Q: What does harmonic transition-state theory on optB88-vdW//rev-vdW-DF2 give for the reaction Ru(CH3)Cp(CO)2* → Ru(CH3)(CO)2* + (Cp)* on Ru(0001) precovered with 1.9 (Cp) per nm² (A = 1.59 nm²) (remark: the same calculation in rev-vdW-DF2 missed its lab check on clean surfaces' barriers; only an estimate, as no saddle converged; may be too fast, as any rise to the separated fragments isn't counted)?
A: The log10(k<sub>f</sub>/s⁻¹) at 200 °C is 6.7, the log10(k<sub>f</sub>/s⁻¹) at 300 °C is 7.8, the log10(k<sub>f</sub>/s⁻¹) at 400 °C is 8.6 and the common logarithm of the reaction probability per surface collision from the gas phase at 300 °C, layer blocking not included is 0.0.

Q: What does harmonic transition-state theory on RPBE//rev-vdW-DF2 give for HCO(ads) → CO(ads) + H(ads) on Al/Cu-terminated θ-CuAl<sub>2</sub>(101) (remark: the surface itself rearranges)?
A: The log10(k<sub>f</sub>/s⁻¹) at 200 °C is 9.6, the log10(k<sub>f</sub>/s⁻¹) at 300 °C is 10.6 and the log10(k<sub>f</sub>/s⁻¹) at 400 °C is 11.2.